Simulation summary

When tetragonal IrNi (P4/mmm) (using the CoNi cell parameters) is calculated with GGA-PBEsol, the average nearest-neighbor distance is 2.422 Å and the Ir-site bond length averaged over the 12 nearest neighbours is 2.448 Å.

We ran GGA-PBEsol on orthorhombic Ba3Ti2SnO9 (Cmmm) (under biaxial strain of +1.5% in the (010) plane, other dimensions fixed) and found that its average nearest-neighbor distance is 2.166 Å, its shortest Ba–X distance (X in the first shell) is 2.762 Å and its longest Ba–neighbour distance in the first coordination sphere is 2.907 Å.

We ran GGA-PBE on a two-dimensional structure of GaP (gallium phosphide) and found that its average nearest-neighbor distance is 2.265 Å, its thickness between the outermost atoms is 0.000 Å, its unit-cell parameter a is 3.924 Å and its P-site bond length averaged over the 3 nearest neighbours is 2.265 Å.

When trigonal MnFePtCo9 (P3m1) (under biaxial strain of +2% in the (0001) plane, other dimensions fixed) is calculated with GGA-PBE, the average nearest-neighbor distance is 2.534 Å, the shortest Pt–X distance (X in the first shell) is 2.573 Å and the longest Pt–neighbour distance in the first coordination sphere is 2.592 Å.

When a two-dimensional structure of WTiS3Se is calculated with r2SCAN meta-GGA, the average nearest-neighbor distance is 2.430 Å, the thickness between the outermost atoms is 3.215 Å, the unit-cell parameter a is 3.271 Å, the unit cell dimension b is 5.769 Å and the Ti-site bond length averaged over the 6 nearest neighbours is 2.465 Å.

We ran GGA-PBEsol on a two-dimensional structure of TiS2 (titanium disulfide) (using the VS2 cell parameters) and found that its average nearest-neighbor distance is 2.365 Å, its thickness between the outermost atoms is 3.056 Å and its Ti-site bond length averaged over the 6 nearest neighbours is 2.365 Å.

We ran PBE+D3(BJ) on hexagonal WS2 (tungsten disulfide) (P63/mmc) (under biaxial strain of +3.6% in the (0001) plane, other dimensions fixed) and found that its average nearest-neighbor distance is 2.434 Å, its shortest S–X distance (X in the first shell) is 2.434 Å and its longest S–neighbour distance in the first coordination sphere is 2.434 Å.

We ran r2SCAN meta-GGA on cubic PbTiO3 (lead titanate) (Pm-3m) (using the PbZrO3 cell parameters) and found that its average nearest-neighbor distance is 2.252 Å and its Ti-site bond length averaged over the 6 nearest neighbours is 2.080 Å.

When trigonal In2AlP2As (P3m1) (using the In2AlP2Sb cell parameters) is calculated with GGA-PBE, the average nearest-neighbor distance is 2.561 Å and the As-site bond length averaged over the 4 nearest neighbours is 2.685 Å.

We ran GGA-PBEsol on hexagonal SiC (silicon carbide) (P63mc) (under biaxial strain of +1% in the (0001) plane, other dimensions fixed) and found that its average nearest-neighbor distance is 1.897 Å, its shortest Si–X distance (X in the first shell) is 1.894 Å and its longest Si–neighbour distance in the first coordination sphere is 1.903 Å.

When orthorhombic CsHClF (Ima2) (under biaxial strain of -1.5% in the (010) plane, other dimensions fixed) is calculated with GGA-PBEsol, the average nearest-neighbor distance is 1.743 Å, the shortest F–X distance (X in the first shell) is 1.032 Å and the longest F–neighbour distance in the first coordination sphere is 1.032 Å.

When orthorhombic Sc2In2AlN5 (Imm2) (strained +4.5% in shear between [100] and [010]) is calculated with GGA-PBE, the average nearest-neighbor distance is 2.202 Å, the shortest In–X distance (X in the first shell) is 2.263 Å and the longest In–neighbour distance in the first coordination sphere is 2.370 Å.

When a two-dimensional structure of MoSeTe (using the HfSeTe cell parameters) is calculated with r2SCAN meta-GGA, the average nearest-neighbor distance is 2.678 Å, the thickness between the outermost atoms is 3.041 Å and the Mo-site bond length averaged over the 6 nearest neighbours is 2.715 Å.

We ran GGA-PBE on trigonal Al3PN4 (P3m1) (using the Al3BN4 cell parameters) and found that its average nearest-neighbor distance is 1.810 Å and its P-site bond distance averaged over the first neighbor shell is 1.733 Å.

We ran GGA-PBE on triclinic ZrTi2GeO8 (P-1) (using the ZrHfTi2O8 cell parameters) and found that its average nearest-neighbor distance is 1.989 Å and its Ge-site bond length averaged over the 6 nearest neighbours is 1.985 Å.

When orthorhombic LiFeAsO4 (lithium iron arsenate) (Pnma) (using the LiFePO4 cell parameters) is calculated with GGA-PBEsol, the average nearest-neighbor distance is 1.796 Å and the As-site bond length averaged over the 4 nearest neighbours is 1.721 Å.

We ran GGA-PBEsol on BaZrPb6 (P4/mmm) (on the lattice of BaZrIn6) and found that its average nearest-neighbor distance is 3.219 Å and its Pb-site bond length averaged over the 12 nearest neighbours is 3.296 Å.

When orthorhombic MnCoPd3Pt3 (Pmm2) (using the MnCoPd3Fe3 cell parameters) is calculated with GGA-PBE, the average nearest-neighbor distance is 2.655 Å and the Pt-site bond length averaged over the 12 nearest neighbours is 2.679 Å.

When Ge2N2O (Cmc21) (-3% biaxial strain in the (010) plane, other dimensions held) is calculated with GGA-PBE, the average nearest-neighbor distance is 1.804 Å, the shortest O–X distance (X in the first shell) is 1.785 Å and the longest O–neighbour distance in the first coordination sphere is 1.785 Å.

We ran GGA-PBEsol on hexagonal lithium phosphide (P63/mmc) (remark: doubtful) and found that its average nearest-neighbor distance is 2.476 Å.

When orthorhombic MoIrCoNi (Pmmm) (strained +1.5% in shear between [100] and [001]) is calculated with GGA-PBEsol, the average nearest-neighbor distance is 2.569 Å, the shortest Ir–X distance (X in the first shell) is 2.569 Å and the longest Ir–neighbour distance in the first coordination sphere is 2.630 Å.

We ran DFT-LDA on orthorhombic Hf3Ni2Si3 (Cmcm) (under biaxial strain of +1.5% in the (001) plane, other dimensions fixed) and found that its average nearest-neighbor distance is 2.439 Å, its shortest Si–X distance (X in the first shell) is 2.269 Å and its longest Si–neighbour distance in the first coordination sphere is 2.820 Å.

We ran GGA-PBEsol on HgGa2S4 (I-4) (on the lattice of MnGa2S4) and found that its average nearest-neighbor distance is 2.322 Å and its Hg-site bond length averaged over the 4 nearest neighbours is 2.510 Å.

When tetragonal CsRbOs4O12 (I-4m2) (under biaxial strain of -3% in the (001) plane, other dimensions fixed) is calculated with GGA-PBEsol, the average nearest-neighbor distance is 1.993 Å, the shortest O–X distance (X in the first shell) is 1.847 Å and the longest O–neighbour distance in the first coordination sphere is 1.899 Å.

We ran GGA-PBEsol on PdCoOTe (R3m) (on the lattice of PdCoOSe) and found that its average nearest-neighbor distance is 2.023 Å and its Te-site bond length averaged over the 4 nearest neighbours is 2.439 Å.

When trigonal Sc2Ge2Te5 (P-3m1) (-4.5% strain along [1-100], no Poisson relaxation) is calculated with rev-vdW-DF2, the average nearest-neighbor distance is 2.866 Å, the shortest Te–X distance (X in the first shell) is 2.805 Å and the longest Te–neighbour distance in the first coordination sphere is 3.051 Å.

We ran DFT-LDA on monoclinic Ge4N4OS (Cm) (+2% strain along [010], no Poisson relaxation) and found that its average nearest-neighbor distance is 1.842 Å, its shortest O–X distance (X in the first shell) is 1.767 Å and its longest O–neighbour distance in the first coordination sphere is 1.767 Å.

We ran PBE+D3(BJ) on trigonal WSTe (P-3m1) (under biaxial strain of -2.25% in the (0001) plane, other dimensions fixed) and found that its average nearest-neighbor distance is 2.508 Å, its shortest W–X distance (X in the first shell) is 2.409 Å and its longest W–neighbour distance in the first coordination sphere is 2.706 Å.

We ran GGA-PBE on rhombohedral TlGaPAs (R3m) (using the InGaPAs cell parameters) and found that its average nearest-neighbor distance is 2.491 Å and its Tl-site bond length averaged over the 4 nearest neighbours is 2.618 Å.

We ran rVV10 on a two-dimensional structure of GeSb2Se2Te2 (uniaxially strained by -0.75% along a shortest lattice vector) and found that its average nearest-neighbor distance is 2.901 Å, its thickness between the outermost atoms is 11.05 Å, its shortest Se–X distance (X in the first shell) is 2.692 Å, its longest Se–neighbour distance in the first coordination sphere is 2.869 Å and its in-plane strain perpendicular to the loading direction is 0.231 %.

We ran GGA-PBEsol on Al6C5 (C2/m) (on the lattice of Hf6C5) and found that its average nearest-neighbor distance is 2.019 Å and its Al-site bond length averaged over the 5 nearest neighbours is 2.269 Å.

We ran GGA-PBEsol on orthorhombic Pb4Ge2Se4TeS (Amm2) (using the Pb4Sn2Se4TeS cell parameters) and found that its average nearest-neighbor distance is 2.807 Å and its Ge-site bond length averaged over the 6 nearest neighbours is 3.000 Å.